Simulation summary

Crystal	Symmetry	System	Functional	E_surf [J/m²]
AgGaSi2P4	No. 7	(210) surface plane	r2SCAN+rVV10	0.9